DFT results

We ran r²SCAN ΔSCF on r²SCAN+rVV10 geometries on a surface Al atom (bonded to 6 Ni and 3 Al, and to O of the adsorbate; 0.1 Å above the adsorbate-free surface's top heavy atom) beside intact adsorbed COS on clean NiAl(110) surface (adsorbed at a surface density of 1.08 × 10¹⁴ per cm²) (remark: its lab check passed, but had no case like this; at best metastable, as a reacted form is lower) and found that its Al 2p3/2 BE shift from the substrate signal is 0.55 eV, its initial-state component of the Al 2p3/2 binding energy shift with respect to the substrate line is 0.51 eV and its relaxation contribution to the Al 2p3/2 chemical shift with respect to the substrate peak is 0.04 eV.
We ran r2SCAN meta-GGA on the Er_Ti defect in rutile titanium dioxide and found that its r_min(Er–O), charge state q = +1 is 2.10 Å and its off-center distance of the Er dopant, charge state +1 is 0.49 Å.